Calculated properties

Rb2CuTaSe4 (Fddd); r2SCAN+rVV10; mean electron mass: 2.30 m_e
MnHfV2O6 (P1); r2SCAN+U; mean electron mass: 7.30 m_e
Y(NH3)5(BH4)3 (P63); r2SCAN+rVV10; mean electron mass: 6.70 m_e
Sr3Ca5Mn7TiO24 (Cm); r2SCAN+U; mean electron mass: 0.51 m_e
YIn2AlS6 (C2/c); r2SCAN+rVV10; mean electron mass: 0.80 m_e
Tl2U3O8(TeO3)2 (P-1); r²SCAN; mean electron mass: 39.00 m_e
K2PuSi2O6 (R-3m); r²SCAN; mean electron mass: 35.00 m_e
Rb2TcBr2Cl4 (I4/mmm); r2SCAN+rVV10; mean electron mass: 3.40 m_e